Simulation summary

Ca3Au2Bi2 in Cmmm was studied in Meep, on r²SCAN, where its wire-grid extinction ratio at 248 nm equals 20.3 dB and its wire-grid transmittance at 248 nm equals 43 %.
Pd5CdP(1 1 3) surface in #123 was studied in r²SCAN, where its surface energy equals 1.4 J/m².